DFT results

LiCuZnSiS4 in Pc was studied in r2SCAN, where its net spin moment equals 0.00 μB/atom. Within learned potential, on a structure that it relaxed and DFT didn't, the (201) surface of Hf3WC4 in Cmmm (slab: large) is found to have a H adsorption energy from a machine-learned potential (geometry optimized with that potential, not DFT) of 0.02 eV. Within r2SCAN, a neutral Ag-site vacancy in NaTl3Ag2Mg2Hg2S10 in C222 is found to have a total magnetic moment difference (cell with one vacancy minus perfect cell) of 0.00 μ_B. Within r2SCAN, Sr3PtTi2O9 in P-3c1 is found to have a mean atomic volume of 12.0 Å³/atom. Within r2SCAN, BaSrTcO5 in Pnma is found to have a crystal density of 5.94 g cm⁻³, an E_hull (compound itself excluded from the hull) of 8 meV per atom and a cohesive energy of 5.50 eV/atom. Ca2IrTaO6 in P21/c was studied in PBEsol, where its crystal density equals 7.83 g cm⁻³ and its E_hull (compound itself excluded from the hull) equals 60 meV per atom. Within r²SCAN+U, the (100) surface of Al2Mo2O8(AsO4) in C2/c (on: anion) is found to have an anion-site hydrogen adsorption energy ΔE_ads of -2.51 eV. The (0001) surface of MnHfW3O12 in R-3 (slab: large) was studied in the study of adsorption in HSE06 (starting from r²SCAN's structures), where its energy of adsorption of OH from the Heyd–Scuseria–Ernzerhof (HSE06) functional equals 0.75 eV. TlIn5Hf2(BO3)8 in R-3 was studied in r2SCAN, where its compression modulus equals 122 GPa. Within HSE06+D3, Cd2GeS4 in I-42m is found to have a calculated minimum direct band gap of 3.32 eV, a calculated fundamental gap including spin–orbit effects of 3.21 eV, a crystal density of 4.19 g cm⁻³ and an E_hull (compound itself excluded from the hull) of 8 meV per atom. Tl2CuVTe4 in Fddd was studied in r²SCAN+rVV10, where its crystal density equals 6.79 g cm⁻³, its E_hull (compound itself excluded from the hull) equals 83 meV per atom and its cohesive energy equals 3.23 eV/atom. Within rev-vdW-DF2, BiCuS2 in Pnma is found to have a crystal density of 6.35 g cm⁻³ and an E_hull (compound itself excluded from the hull) of 0 meV per atom. Experimentally, it has a density of 6.429 g/cm³ (emplectite, calculated from X-ray cell). CsC8Bi3 in P2_1/m was studied in r²SCAN+rVV10, where its heat of formation equals -0.04 eV/atom. Within r2SCAN, Nd2Fe9Al8 in R-3m (remark: 4f moments left out; the magnetic order is undecided) is found to have a site magnetic moment (max.) of 2.50 μ_B, a magnetisation μ_0M of 0.77 T, an absolute spin polarisation at the Fermi level of 5 % and a FM stabilisation energy against the most favourable competing order of 0.0 meV per magnetic atom. Within r2SCAN, Na3PtAg2Sn3 in P-62m is found to have a crystal density of 6.84 g cm⁻³, an E_hull (compound itself excluded from the hull) of 28 meV per atom, a cohesive energy of 2.98 eV/atom and a N(E_F) of 0.20 per eV per atom. Within r2SCAN, CaHo4N4 in P2/m is found to have a crystal density of 8.51 g cm⁻³, an E_hull (compound itself excluded from the hull) of 113 meV per atom and a N(E_F) of 0.17 per eV per atom. Ti4Ge7TcF32 in P1 was studied in r²SCAN+U+rVV10 (remark: the magnetic order is undecided), where its site magnetic moment (max.) equals 3.57 μ_B, its magnetisation μ_0M equals 0.10 T and its FM stabilisation energy against the most favourable competing order equals -1 meV per magnetic atom. Nb11Mo6ReO48 in P1 was studied in HSE06, where its heat of formation equals -2.36 eV/atom. Within r2SCAN, the (001) surface of Ta4W4CuCd in C2/m is found to have a surface energy γ of 0.62 J/m^2. Within r2SCAN, LaNiGa in P4/nmm is found to have a heat of formation of -0.55 eV/atom. NaSr2Ti3ON5 in P4/nmm was studied in r2SCAN, where its crystal density equals 4.20 g cm⁻³, its E_hull (compound itself excluded from the hull) equals 22 meV per atom and its cohesive energy equals 5.55 eV/atom. Within band alignment (HSE06, as a correction to r²SCAN), the (11-20) surface of Ca3WO6 in R3 (against: GaN) (remark: a learned potential puts a cut that couldn't be used 0.31 J/m² lower) is found to have a barrier height for electron injection from GaN (HSE06) of 0.89 eV, a HSE06 valence band offset (hole barrier) from GaN of 1.01 eV and a HSE06 limiting barrier height from GaN at the most stable surface of 0.89 eV. CuNi2Se6 in Pbca was studied in r2SCAN, where its crystal density equals 6.53 g cm⁻³, its E_hull (compound itself excluded from the hull) equals 2 meV per atom, its cohesive energy equals 3.41 eV/atom and its N(E_F) equals 0.31 per eV per atom. AgPb2Nb3O10 in I4_1/amd was studied in r2SCAN, where its net spin moment equals 0.00 μB/atom. Within r2SCAN, CaLaYHfCON2 in P4/nmm is found to have a mean atomic volume of 15.0 Å³/atom. Within r2SCAN, Co5Ge in C2/m is found to have a calculated electronic band gap of 0.00 eV. Within r2SCAN, GaAl3As4 in P-43m is found to have a compression modulus of 75 GPa. Within G0W0 from r²SCAN, InOCl in Pmmn is found to have a calculated difference between the direct and fundamental G0W0 band gaps without excitonic effects of 0.27 eV. Within r²SCAN, Reuss's bound at 300 K, Ca2YTh3Sb6 in C2/m is found to have a r2SCAN Reuss-averaged bulk modulus at 300 K of 57.4 GPa. Within r2SCAN, BeGa4P4Se in Pmn21 is found to have a mean atomic volume of 19.7 Å³/atom. The (114) surface of Pt3Sb in I4/mmm was studied in r2SCAN, where its workfunction equals 5.12 eV. La3InO6 in Cmc2_1 was studied in r²SCAN+rVV10, where its net spin moment equals 0.00 μB/atom.